Computed values

Calculations on HgIn2Se4 (I-4) with DFT (PBEsol) yield a bulk modulus of 29 GPa.

Calculations on CdZn6Te7 (R3m) with PET-OMAD-S (machine-learned potential) yield a bulk modulus of 47 GPa.

With MACE-MPA-0 (machine-learned potential), we obtain for Hf5Sc3In (Fmm2) a bulk modulus of 81 GPa.

Calculations on Cd2ZnSeTe2 (No. 8) with PET-MAD-S 1.6 (machine-learned potential) yield a bulk modulus of 44 GPa.

With PET-OMat-S (machine-learned potential), we obtain for La2Ta3NbRu6 (I4mm) a bulk modulus of 151 GPa.

Calculations on YNi4Ge (No. 65) with HSE06 hybrid DFT yield a bulk modulus of 154 GPa.

With DFT (PBEsol), we obtain for Y2SbO2 (No. 139) a bulk modulus of 80 GPa.

Calculations on Nb2NiSi2 (Immm) with DFT (PBEsol) yield a bulk modulus of 216 GPa.